Q: What does mBJ give for hexagonal Al$_{3}$GaB$_{4}$N$_{4}$As$_{4}$ (space group P-6m2) (remark: doubtful: the gap is so narrow that the bands may be inverted)?
A: The mean electron effective mass is 0.12 electron masses.

Q: What does GLLB-SC give for monoclinic ZnCd$_{3}$S$_{3}$Se (space group Cm)?
A: The mean electron effective mass is 0.16 electron masses.

Task: estimate the DFT (LDA) result for monoclinic CdZnW$_{2}$O$_{8}$ (cadmium zinc tungsten oxide) (space group P2).
Answer: mean electron effective mass 1.77 electron masses

Task: estimate the PBE+D3(BJ) result for a 2D form of monoclinic BiSb$_{3}$Te$_{6}$ (space group Pm) (1L nanosheet).
Answer: mean electron effective mass 0.10 electron masses